Calculated properties

Crystal & Space group & Theory & Remark & p-type limit of E$_F$ − E$_V$ [eV] & n-type doping limit below the CBM [eV] \\
\hline
Mg$_2$Cd$_2$Te$_3$Se & C2, monoclinic & r²SCAN+rVV10 with HSE06 band edges & - & 0.17 & -0.14 \\
KS2O3 & Cc & r²SCAN with HSE06 band edges & only lower bounds & 0.94 & 2.41 \\